{"compound": "SrGeN2", "space_group": "P2_12_12_1, #19", "method": "r2SCAN meta-GGA", "density [g/cm^3]": 5.46, "E_compound − E_competing phases [meV/atom]": 20, "cohesive energy per atom [eV/atom]": 4.53}